Crystal & Theory & Result \\
\hline
hexagonal CdSe (10-10) deposited on BaWO4 (101) & r2SCAN+rVV10 with HSE06 band edges & hole barrier from the film into the substrate 2.19 eV; electron barrier from the substrate into the film -2.57 eV \\
ZnF2 (101) deposited on monoclinic ZrO2 (110) & r2SCAN+rVV10 with HSE06 band edges & hole barrier from the film into the substrate -1.63 eV; electron barrier from the substrate into the film -0.683 eV \\
MoSe2 (0001) deposited on Ag2ZnSnS4 (001) & r2SCAN+rVV10 with HSE06 band edges & hole barrier from the film into the substrate -0.0969 eV; electron barrier from the substrate into the film -0.0205 eV \\
Pnma SrCO3(101) on I4/mmm Ca4P2O(001) & r2SCAN+rVV10 with HSE06 band edges & hole barrier from the film into the substrate -4.20 eV; electron barrier from the substrate into the film 0.170 eV \\
NaF (100) deposited on AgYTe2 (100), lattice match 2 & r2SCAN+rVV10 with HSE06 band edges & hole barrier from the film into the substrate -2.86 eV; electron barrier from the substrate into the film 4.54 eV \\
SrF2 (110) deposited on Ga2AsP (100) [zincblende (110)] & r2SCAN+rVV10 with HSE06 band edges & hole barrier from the film into the substrate -6.09 eV; electron barrier from the substrate into the film 1.22 eV \\
P42/mnm FeGa3(001) on Pna21 ZnCl2(010) & r2SCAN+rVV10 with HSE06 band edges & hole barrier from the film into the substrate 4.14 eV; electron barrier from the substrate into the film -0.507 eV \\
BaF2 (111) deposited on cubic C (111) & r2SCAN+rVV10 with HSE06 band edges & hole barrier from the film into the substrate -4.55 eV \\
MgF2 (110) deposited on Rb2PtCl6 (100) & r2SCAN+rVV10 with HSE06 band edges & hole barrier from the film into the substrate -4.26 eV; electron barrier from the substrate into the film 2.36 eV \\
P-3m1 SnS2(0001) on P63mc InN(0001)A & r2SCAN+rVV10 with HSE06 band edges & hole barrier from the film into the substrate -0.383 eV; electron barrier from the substrate into the film 1.22 eV \\
Fm-3m LiCl(100) on Fm-3m Cs2PtCl6(100) & r2SCAN+rVV10 with HSE06 band edges & hole barrier from the film into the substrate -1.08 eV; electron barrier from the substrate into the film 3.66 eV \\
I4/mmm Ba4Sb2O(101) on Ibam Ba2ZnAs2(110) & r2SCAN+rVV10 with HSE06 band edges & hole barrier from the film into the substrate 0.294 eV; electron barrier from the substrate into the film 0.134 eV \\